Calculated properties

compound & functional & remark & E$_{seg}$ relative to the same defect in bulk RuAl (negative = bound) [eV] \\
\hline
diffusion of the Al self-interstitial along the Σ9 (221)[1-10] symmetric tilt grain boundary in CsCl-type RuAl & r2SCAN & not checked against measurements; the defect's lowest form includes an antisite, and might come apart & -5.00 \\